DFT results

| Compound | Theory | Remark | Activation energy for adatom hopping along the easiest direction [eV] |
|---|---|---|---|
| a single Co adatom on two layers of pseudomorphic Nb on Ta(110) | r²SCAN+rVV10 | not checked against measurements; functionals disagree on its spin; the added element's arrangement is assumed | 0.316 |